Calculated properties

compound  symmetry  system  method  electron affinity [eV]
Ge(TeO3)2  P21/c  (001) surface, ending in half a plane of O over half a plane of Ge, half a plane of O and O, from the bulk band edges  r²SCAN  3.44
tetragonal IrGa3(100) surface  #136  top layer 2 Ga, then 2 Ga and Ir, from the bulk band edges  r²SCAN  4.32
Mg3HgTe4  P-43m  (100) surface, ending in half a plane of MgHg over 2 Te, from the bulk band edges  r2SCAN+rVV10  5.15
LaAuOSe  Cmme  (001) surface, ending in half a plane of Au over Se, from the bulk band edges  r²SCAN  4.49